Calculated properties

| Formula | Symmetry | System | Theory | Remark | Result |
|---|---|---|---|---|---|
| interstitial Mg in amorphous TaB$_{2}$ | - | starting positions at the largest voids, after relaxation, mean over sites | r2SCAN | this method missed its lab check; a learned potential made the glass; other atoms move most in some hops; some hops don't start from their lowest state; single hops understate the barrier to diffusion | barrier of the easiest single hop 1.92 eV; solution energy at the easiest hop's saddle (against bulk Mg) 3.24 eV |
| CuPd | Pm-3m | [111] tensile deformation with full transverse and shear relaxation | r2SCAN | past the first instability in r2SCAN | volume change (at 25% tensile strain) 10.4 % |
| beta-trisilicon tetranitride | - | complex formed by Al replacing Si and a Si antisite on the N site, N site surrounded by 3 Si atoms averaging 1.74 Å away, m$_{tot}$(q = 0) = 0 μB, m$_{tot}$(q = -1) = 1 μB, q = 0 not in its ground-state configuration | r2SCAN | one charge is never the lowest (negative U); the pair isn't bound at some charges | mass-weighted displacement ΔQ between the charge states (0/-1) 2.36 amu^½ Å; largest displacement of an atom between the charge states (0/-1) 0.27 Å |
| AlN(0001) slab with three F adatoms per four first-layer Al atoms | - | surface Al atom (bonded to 3 N, and to O of the adsorbate; 1.7 Å below the adsorbate-free surface's top heavy atom) beside intact adsorbed EtOH, surface coverage 1.00 nm⁻² | PBEsol ΔSCF on r²SCAN+rVV10 geometries | its lab check passed, but had no case like this; the slab has an unscreened polarization field; the slab's own field lowers the top's lines by roughly 0.55 eV against the substrate's; its calibration, in a metal, may not carry over; a bond of the surface opens | core-level Al 2p3/2 binding energy (from the vacuum level of the adsorbate-free surface, calibrated to one measured line) 80.15 eV |
| sapphire (aluminum(III) oxide) | - | complex formed by Ca replacing Al and Ge replacing Al, charge -1, spin 1/2, about C3 symmetry, nucleus: O with 2 Al at 1.82 to 1.84 Å, 1 Ge at 2.02 Å and 1 Ca at 2.29 Å, 2.02 Å from the atom with the most spin, mean of 3 alike | HSE06 | this charge is never the stable one | principal ¹⁷O hyperfine value (smallest in size) -51.8 MHz; principal ¹⁷O hyperfine value (middle in size) -52.0 MHz; principal ¹⁷O hyperfine value (largest in size) -83.3 MHz; core-polarization part of the isotropic ¹⁷O hyperfine coupling 7.50 MHz |
| oxidation in aqueous solution of the Si-Si bond in SiH-Si at a corner atom of a ten-silicon-atom cage capped with H, mimicking a (111) face, by H$_{2}$O$_{2}$ together with HF | - | 3 additional explicit water molecules, 1 M preassociated etchant, single-step oxidation | ωB97M-V/SMD//B3LYP-D4 | this method missed its lab check | Gibbs energy of the reactant complex relative to the separated reactants (25 °C) 25.9 kJ/mol; Gibbs energy of the transition state relative to the separated reactants (2 Si-O bonds form, Si-Si breaks, O-O breaks and 4 H transfers, 25 °C) 133.1 kJ/mol; Gibbs energy of the product complex relative to the separated reactants (25 °C) -445.1 kJ/mol |
| 4H-SiC(11-20) with 7.5 Br per nm² adsorbed onto the initially bare surface | - | removal of one surface atom as SiBr4(g), cell area 1.07 nm² | rev-vdW-DF2//r²SCAN+rVV10 | not checked against measurements; an upper bound | removal energy (at the easiest site found, with any ligands taken from the surface) 2.38 eV |
| 3C-gallium monophosphide | - | Y replacing Ga, ground-state configuration in each charge state | DD-r²SCAN | not checked against measurements | relaxation volume (charge 0) 19.8 Å³; slope of the formation energy with tensile biaxial strain in the (001) plane (charge 0) -128 meV/%; slope of the formation energy with tensile strain under uniaxial stress along [110] (charge 0) -63 meV/% |
| bixbyite diindium trioxide | - | Os replacing In, charge +1, spin 1, on the In site with 6 O at a mean 2.18 Å, about Ci symmetry, nucleus: Os with 6 O at 1.99 to 2.05 Å, part of the defect and with the most spin | DD-PBE0 on HSE06 geometries | transition-metal guests' couplings missed their lab check; much of the isotropic part may be the PAW potential's error; the PAW potential made test molecules' isotropic parts too large; the orbital term is left out, and may be large; the isotropic part lacks core polarization | isotropic ¹⁸⁹Os hyperfine coupling a -365 MHz |
| α-gallium mononitride | - | complex formed by Li replacing Ga and Mn replacing Ga, charge 0, spin 1, about Cs symmetry, nucleus: Ga with 4 N at 1.92 to 2.03 Å, 3.19 Å from the atom with the most spin, mean of 2 alike | HSE06 | the isotropic part lacks core polarization | principal ⁶⁹Ga hyperfine value (smallest in size) 24.3 MHz; principal ⁶⁹Ga hyperfine value (middle in size) 24.6 MHz; principal ⁶⁹Ga hyperfine value (largest in size) 30.1 MHz |
| YMg$_{2}$Cu$_{9}$ | P6$_{3}$/mmc | r²SCAN geometry | PBEsol | - | product ρλ of resistivity and mean free path (constant mean free path, along a) 19.8 ×10⁻¹⁶ Ω m²; product ρλ of resistivity and mean free path (constant mean free path, along c) 7.97 ×10⁻¹⁶ Ω m²; product ρλ of resistivity and mean free path (constant mean free path, from the conductivity's mean over directions) 13.3 ×10⁻¹⁶ Ω m² |
| h-boron nitride | - | complex formed by Be replacing B and C replacing N, at the measured lattice, charge 0, spin 1, about C2v symmetry, nucleus: B with 3 N at 1.44 to 1.45 Å, 3.74 Å from the atom with the most spin, mean of 2 alike | PBEsol on HSE06 geometries | the ground state is unsure | isotropic ¹¹B hyperfine coupling a 3.49 MHz; axial ¹¹B hyperfine coupling b (A∥ = a + 2b) 1.02 MHz; quadrupole coupling eQVzz/h of ¹¹B 3.43 MHz; net spin on the atom (in its Voronoi cell) 0.010 electrons |
| zinc-blende SiGe | F-43m | B on Ge's site next to interstitial O, an ordered alloy, charge -1, Cs symmetry, atom: the defect's O, with 1 B and 1 Si as neighbours | r2SCAN | - | single-atom (Einstein) wavenumber (stiffest axis, with all other atoms held) 1016 cm-1; single-atom (Einstein) wavenumber (middle axis, with all other atoms held) 177 cm-1; single-atom (Einstein) wavenumber (softest axis, with all other atoms held) 148 cm-1 |
| Si2N2O | Cmc21 | N on O's site next to N on O's site, charge -1, spin 1/2, about Cs symmetry, nucleus: N with 2 Si at 1.62 Å, part of the defect, 4.02 Å from the atom with the most spin | r²SCAN on HSE06 geometries | this charge is never the stable one; in a test radical the isotropic part was over 25% off the all-electron value | isotropic ¹⁴N hyperfine coupling a 4.19 MHz; axial ¹⁴N hyperfine coupling b (A∥ = a + 2b) 1.35 MHz |
| molybdenum (Mo) | Im-3m | ordered alloy formed by replacing 1 out of every 16 Mo atoms with Fe, uncharged Mo$_{15}$Fe ordered cell, symmetry Pm-3m, pulled along [100] under uniaxial stress | RPBE | not checked against measurements; earlier instabilities weren't tested | ideal tensile strength (first peak of the true stress) 24.2 GPa; engineering tensile strain at the peak stress 12.5 %; change in the ideal tensile strength from the pure host's -11.7 % |
| B4 zinc monoxide | - | Pb replacing Zn, ground-state configuration in each charge state | HSE06 | not checked against measurements | transition level above valence band (+1/0) 1.46 eV; pressure coefficient of the transition level's height above the valence band (+1/0) 0 meV/GPa; pressure coefficient of the transition level's depth below the conduction band (+1/0) 16 meV/GPa |
| ordered Hf$_{0.5}$Zr$_{0.5}$O$_{2}$ | P2$_{1}$ | Cr interstitial defect, ordered phase of the alloy | r2SCAN | this charge state isn't settled | Bader charge of the Cr atom (defect charge +6) 2.22 e; Bader charge of the Cr atom (defect charge +1) 1.15 e; Bader charge of the Cr atom (defect charge 0) 0.89 e |
| gold (Au) | Fm-3m | fully relaxed (111)[1-10] shear deformation | r2SCAN | - | volume change (at 9.4% shear strain) 0.2 %; volume change (at 10.5% shear strain) 0.3 %; volume change (at 14% shear strain) 0.4 % |
| 5-layer stack of H-MoTe2 in AbA BcB AbA CaC AbA stacking | - | anion positions in capital letters, lowest atomic plane first | rev-vdW-DF2 | not checked against measurements | calculated band gap 0.8 eV |
| C replacing Si at the NiSi$_{2}$(111)/TiN(111) coincidence interface (Si-terminated NiSi$_{2}$, N-terminated TiN) | - | area per solute 0.88 nm², supercell with 7:12 surface cells, rotation angle 10.9°, in-plane strains in TiN of -2.8% and -2.8% | PBEsol | not checked against measurements; an idealized interface, with no sites tried inside the TiN; the solute relaxes over 1 Å off that site | segregation energy from its most stable form, off the lattice sites beside an empty Si site, in bulk NiSi2 (negative if bound) (most stable site) -1.52 eV |
| TiN(111), with a full layer of O in the places of the next N | - | band of the symmetric Ti-O stretch of O bonded to three Ti (the higher in wavenumber of 2 such; one mode per cell), simulation cell of 0.9 nm² | PBEsol | such values missed their lab check in r2SCAN+rVV10; an idealized termination | harmonic wavenumber 596 cm-1 |
| amorphous In-Ga-Zn-O (In:Ga:Zn = 3:2:1) | - | O atom (bonded to 1 In, 2 Ga and 1 Zn; 2.84 Å from the defect) at an O vacancy holding two H (charge 0; as two H on metals; the missing O was bonded to 1 In and 2 Ga; nearest metals Ga at 2.1 Å, In at 2.1 Å, Ga at 2.4 Å, Ga at 3.2 Å and In at 3.7 Å) | r2SCAN | such values missed their lab check; a learned potential made the glass | quadrupole coupling C_Q of ¹⁷O 2.16 MHz; field-gradient asymmetry η 0.82 |
| an O vacancy near the interface of amorphous HfO2 on monolayer MoS2 | - | 3.0 Å into the amorphous HfO2 from interface 2, at a site bonded to 4 Hf | HISS | one site in one model; shallow levels aren't counted; a nearby site is lower; a lower state of another sort isn't counted; a lower structure may be missing | stable charge across the gap of monolayer MoS2 2 e |
| a-InGaZnO$_{4}$ with each replaced O exchanged for 2 Cl, 0.9 per nm², starting from the bare surface | - | recoil ejection of ZnCl from the surface, Zn at z$_{top}$ − 1.37 Å (z$_{top}$ = highest atom), ZnCl kicked as one unit along the outward normal with its shared ligands, bonded to the surface via 2 Zn-O, 1 Zn-Cl and 1 Cl-Zn, A = 1.16 nm², T = 0 K, 12.04 eV recoil, single trajectory | r²SCAN molecular dynamics | a learned potential made the glass | kinetic energy of the ZnCl along the normal (at 10.55 fs) 11.34 eV; kinetic energy of the ZnCl along the normal (at 22.09 fs) 10.21 eV; kinetic energy of the ZnCl along the normal (at 34.09 fs) 8.95 eV; kinetic energy of the ZnCl along the normal (at 47.01 fs) 7.60 eV; kinetic energy of the ZnCl along the normal (at 61.13 fs) 6.18 eV; kinetic energy of the ZnCl along the normal (at 75.32 fs) 4.90 eV |